DFT results

[r²SCAN+rVV10] CuHfSnO5 (space group Cmc21): volume = 11.6 Å³ per atom
[r²SCAN] Ba2NiCoN2 (space group C2/m, #12): volume = 21.0 Å³ per atom
[r²SCAN+rVV10] Ti2AuZnSb3 (space group P4/mbm): volume = 19.8 Å³ per atom
[r²SCAN] SrInRhO4 (space group Pnma, #62): volume = 12.4 Å³ per atom